Compound & Case & Method & Remark & Reaction energy from separated reactants to separated products [eV] \\
\hline
Si2N2O on Si(001) & Si dangling bond (backed by three Si, a centre of the Pb family) near the interface, 0.8 Å into the Si from interface 1, total charge 0, reaction: Si• + HF → Si-F + H & HSE06 & one path at one site in one model; an end point may not be fully relaxed; not checked against measurements & 0.61 \\
a Si dangling bond (backed by one Ge, one O and one Si) near the interface of HfO2/SiO2 on Si0.5Ge0.5(001) strained to Si & 0.7 Å into the Si0.5Ge0.5 from interface 1, the upper (001) face of Si0.5Ge0.5 against SiO2, total charge 0, reaction: Si• + HCl → Si-Cl + H & HISS & one path at one site in one model; not checked against measurements & 0.62 \\
Si₄O₅N₂/Si(001) & Si dangling bond (backed by three Si, a centre of the Pb family) near the interface, 0.9 Å into the Si from interface 1, total charge 0, reaction: Si• + HF → Si-F + H & r²SCAN & one path at one site in one model; not checked against measurements & 0.72 \\
Ga dangling bond with two As and one O back-bond near the Al₂O₃/cation-terminated In₀.₅Ga₀.₅As(001) interface & 0.5 Å into the In0.5Ga0.5As from interface 2, the lower cation-terminated (001) face of In0.5Ga0.5As against Al2O3, total charge 0, reaction: Ga-H + HCl → Ga-Cl + H2 & r2SCAN+rVV10 & one path at one site in one model; not checked against measurements & -1.32 \\